First-principles data

| Compound | Space group | System | Method | Formation energy [eV per atom] |
|---|---|---|---|---|
| stannite-type Cu$_2$MnSnSe$_4$ | - | - | DFT-PBE | -0.32 |
| NaCaVF5 | Pmc21 | - | r2SCAN+U | -3.44 |
| rhombohedral InPF$_6$ | R-3m | - | DFT (r2SCAN) | -2.63 |
| V2WO8 | C2 | - | DFT (r2SCAN) | -2.37 |
| CaSeO3 | Pnma | - | DFT-PBE | -1.87 |
| rhombohedral FeNi$_3$BeSi$_3$ | R3 | - | DFT-PBE | -0.54 |
| BaMg(BO3)F | P-6c2 | - | hybrid DFT (HSE06) | -3.07 |
| tetragonal Na$_2$PdH$_6$ | P4$_2$/mnm | - | DFT (r2SCAN) | -0.14 |
| cubic ThNi$_4$Hg | F-43m | - | DFT (r2SCAN) | -0.32 |
| trigonal ThZnAs$_2$ | P3m1 | - | DFT (r2SCAN) | -0.86 |
| orthorhombic CuZn$_2$GaPoTe$_3$ | Pmn2$_1$ | - | DFT (r2SCAN) | -0.38 |
| tetragonal CoO$_2$ | I4/m | non-spin-polarized | DFT (r2SCAN) | -1.03 |
| tetragonal RbAlSe$_2$ | I-42d | - | r2SCAN+rVV10 | -1.29 |
| hexagonal Mg$_3$BN$_3$ | P6$_3$/mmc | - | r2SCANh | -1.04 |
| Ga$_2$MnNi$_2$Ti | P6$_3$/mmc, #194 | - | DFT-PBE | -0.40 |
| monoclinic KLa$_2$CuSe$_6$ | C2/c | - | DFT (r2SCAN) | -1.49 |
| monoclinic Mg(OH)$_2$·H$_2$O | Cm | - | vdW-DF-cx | -1.45 |
| cubic GaV$_4$S$_8$ | - | - | DFT-PBE | -0.93 |
| Cs2Cr3SnO12 | R32 | - | DFT (r2SCAN) | -1.92 |
| monoclinic YCo$_3$OsB$_4$ | Pc | - | DFT (r2SCAN) | -0.45 |
| tetragonal KLiFeSe$_2$ | I-4m2 | - | DFT (r2SCAN) | -1.03 |
| cubic Fe$_3$TiTe$_4$ | P-43m | - | DFT (r2SCAN) | -0.27 |
| hexagonal LiRhBe$_8$ | P-6m2 | - | DFT-PBE | -0.11 |
| monoclinic NaHfON | P2/m | - | r2SCAN+rVV10 | -2.21 |
| orthorhombic ErPdSi | Imm2 | - | DFT-PBE | -0.99 |
| monoclinic Ba$_2$Sr$_{48}$Zn$_{21}$ | P2/m | - | DFT (r2SCAN) | -0.09 |
| cubic TaIr$_7$ | Fm-3m | - | DFT (r2SCAN) | -0.33 |
| Mg3VO4 | P2/c | - | DFT (r2SCAN) | -2.78 |
| orthorhombic Nb$_2$IrB$_2$ | Cmmm | non-spin-polarized | DFT-PBE | -0.69 |
| TlCu2FeS3 | Pma2 | - | DFT (r2SCAN) | -0.41 |
| rhombohedral TaBe$_3$ | R-3m | - | DFT-PBE | -0.23 |
| CaBe(OH)4 | Cc | - | r2SCAN+rVV10 | -1.91 |